Simulation summary

1. ZnSnSeTe (Cm): vdW-DF3-opt2 computed gap between filled and empty levels 0.173 eV
2. In2Pd3Sb (110) (Cmcm), 12.2 Å thin film: hybrid DFT (HSE06) (remark: doubtful: it includes the strain energy of another functional's geometry) surface energy 0.9 J/m2
3. Sn2CdBeAs4 (I-42m): MACE-MPA-0 (machine-learned potential) bulk modulus 58 GPa
4. VScO3 (R3c): DFT (PBEsol) density of states within about 0.4 eV of the Fermi level 0.475 states/eV per atom, spin polarisation near the Fermi level 94.82 %, largest spin moment on one atom 1.753 μB, energy of mixing from V2O3 and Sc2O3 in the R-3c structure 48.26 meV/atom